crystal  system  method  RMS radius of the orbital vacated by vertical ionization [Å]
gaseous RuF(CO)4  name: tetracarbonylfluororuthenium  ωB97M-V//ωB97X-D3(BJ)  1.7
gaseous MoO2Cl(NEt2)  name: chloro(diethylamido)dioxomolybdenum  ωB97M-V//ωB97X-D3(BJ)  1.9
gaseous In(CF3)  name: (trifluoromethyl)indium  ωB97M-V//ωB97X-D3(BJ)  2.0
gaseous HfCl4(PMe3)  name: tetrachloro(trimethylphosphine)hafnium  ωB97M-V//ωB97X-D3(BJ)  2.4